Calculated properties

Sc2GeO5 [Cmcm] by r²SCAN => density ρ 4.15 g/cc, E_compound − E_competing phases 74 meV per atom, cohesive energy 6.28 eV per atom
Pd3PtB2 (palladium platinum boride) [No. 4] by r²SCAN => density ρ 11.58 g/cc, E_compound − E_competing phases -5 meV per atom, cohesive energy 5.36 eV per atom, density of states at the Fermi level 0.25 per eV per atom
Fe2Co3Al intermetallic [No. 129] by r²SCAN => density ρ 7.66 g/cc, E_compound − E_competing phases -5 meV per atom, cohesive energy 4.86 eV per atom, density of states at the Fermi level 0.16 per eV per atom
NaSc2SnO2 (sodium scandium tin oxide) [No. 164] by r²SCAN => density ρ 4.73 g/cc, cohesive energy 5.15 eV per atom, density of states at the Fermi level 0.392 per eV per atom
CsRh16Al12As4 (cesium rhodium aluminum arsenide) [No. 123] by r²SCAN => density ρ 7.10 g/cc, E_compound − E_competing phases 89 meV per atom, cohesive energy 5.25 eV per atom, density of states at the Fermi level 0.35 per eV per atom
Cs3RbPtTe (cesium rubidium platinum telluride) [No. 31] by r2SCAN+rVV10 => density ρ 5.23 g/cc, cohesive energy 2.63 eV per atom
Mn3Co20B6 (manganese cobalt boride) [No. 225] by r²SCAN => density ρ 8.23 g/cc, E_compound − E_competing phases 44 meV per atom, cohesive energy 5.01 eV per atom, density of states at the Fermi level 0.75 per eV per atom
AgCuWS4 (silver copper tungsten sulfide) [No. 23] by r²SCAN => density ρ 4.81 g/cc, E_compound − E_competing phases 29 meV per atom, cohesive energy 4.27 eV per atom
NaLi3Ca2Zr2F16 [No. 81] by HSE06 => density ρ 3.51 g/cc, E_compound − E_competing phases 15 meV per atom
CeRhPd6 [P4/mmm] by r²SCAN => density ρ 11.39 g/cc, E_compound − E_competing phases 81 meV per atom, cohesive energy 4.64 eV per atom, density of states at the Fermi level 0.97 per eV per atom
Zr2AlN [P63/mmc] by r²SCAN => density ρ 5.66 g/cc, E_compound − E_competing phases 51 meV per atom, cohesive energy 6.14 eV per atom, density of states at the Fermi level 0.37 per eV per atom
CaGd2Al4SiO12 [No. 142] by r²SCAN => density ρ 5.20 g/cc, E_compound − E_competing phases 2 meV per atom, cohesive energy 6.61 eV per atom
In2SbP [I-42d] by r2SCAN+rVV10 => density ρ 5.34 g/cc, E_compound − E_competing phases 24 meV per atom, cohesive energy 3.15 eV per atom
Fe3Hg intermetallic [No. 132] by r²SCAN => density ρ 10.68 g/cc, E_compound − E_competing phases 233 meV per atom, cohesive energy 3.38 eV per atom, density of states at the Fermi level 0.70 per eV per atom
Ag2HgGeTe3S [No. 8] by r2SCAN+rVV10 => density ρ 6.48 g/cc, E_compound − E_competing phases 37 meV per atom, cohesive energy 2.84 eV per atom
Al3O4 (aluminum oxide) [No. 11] by r2SCAN+rVV10 => density ρ 3.42 g/cc, E_compound − E_competing phases 112 meV per atom, cohesive energy 6.33 eV per atom, density of states at the Fermi level 0.06 per eV per atom
Cs2CaCl4 (cesium calcium chloride) [No. 55] by r²SCAN => density ρ 2.95 g/cc, E_compound − E_competing phases 42 meV per atom, cohesive energy 3.70 eV per atom
ScZn [Pm-3m] by r²SCAN => density ρ 4.95 g/cc, E_compound − E_competing phases 43 meV per atom, cohesive energy 3.11 eV per atom, density of states at the Fermi level 0.76 per eV per atom
Hf9C8O2 [No. 166] by PBEsol => density ρ 12.54 g/cc, E_compound − E_competing phases 57 meV per atom, density of states at the Fermi level 0.10 per eV per atom
Ba2CaH6 (barium calcium hydride) [No. 225] by r²SCAN => density ρ 3.47 g/cc, E_compound − E_competing phases 192 meV per atom, cohesive energy 2.70 eV per atom
LiGe2(AsO4)3 [No. 167] by r2SCAN+rVV10 => density ρ 4.23 g/cc, E_compound − E_competing phases 44 meV per atom, cohesive energy 4.53 eV per atom
tricalcium divanadate [No. 12] by r2SCAN+U => density ρ 3.45 g/cc, E_compound − E_competing phases 0 meV per atom [experiment: Ca3V2O8 (II, trigonal, R3c): density = 3.172 g/cm³]
NdPaO4 (neodymium protactinium oxide) [No. 123] by r²SCAN => density ρ 8.91 g/cc, E_compound − E_competing phases 29 meV per atom
Ti2VC3 (titanium vanadium carbide) [No. 194] by PBEsol => density ρ 5.34 g/cc, E_compound − E_competing phases 40 meV per atom, density of states at the Fermi level 0.55 per eV per atom
Rb4NaIn2TaSe8 [No. 137] by r2SCAN+rVV10 => density ρ 4.84 g/cc, E_compound − E_competing phases 22 meV per atom, cohesive energy 3.67 eV per atom
Ca4Ag4Bi4Ge4(OH)3Se14Cl [No. 2] by r2SCAN+rVV10 => density ρ 6.02 g/cc, E_compound − E_competing phases 69 meV per atom, cohesive energy 3.69 eV per atom
Cu2MgSiSe4 [No. 121] by PBEsol => density ρ 4.77 g/cc, E_compound − E_competing phases 23 meV per atom [experiment: Cu2MgSiSe4 (phase not stated): density = 4.676 g/cm³ (single crystal, orthorhombic, calculated from X-ray cell)]
Zn3(SeH)2Se2 [No. 43] by r2SCAN+rVV10 => density ρ 4.43 g/cc, E_compound − E_competing phases 18 meV per atom, cohesive energy 2.82 eV per atom
Heusler Ru2HfSn [No. 225] by r2SCAN+rVV10 => density ρ 12.75 g/cc, E_compound − E_competing phases -163 meV per atom, cohesive energy 6.60 eV per atom
Th4Ge3Bi [No. 63] by r2SCAN+rVV10 => density ρ 10.20 g/cc, E_compound − E_competing phases 135 meV per atom, cohesive energy 5.79 eV per atom, density of states at the Fermi level 0.48 per eV per atom
Ni3Cd2Sn intermetallic [No. 191] by r²SCAN => density ρ 8.55 g/cc, E_compound − E_competing phases 12 meV per atom, cohesive energy 3.32 eV per atom, density of states at the Fermi level 0.37 per eV per atom
Ta3W4C3 (tantalum tungsten carbide) [No. 129] by r²SCAN => density ρ 16.68 g/cc, E_compound − E_competing phases 6 meV per atom, cohesive energy 8.27 eV per atom, density of states at the Fermi level 0.32 per eV per atom